DFT results

Crystal  Symmetry  Case  Functional  Theoretical band gap [eV]
AlO4V  Cmcm  (110) slab, 9.1 Å slab  HSE06  2.87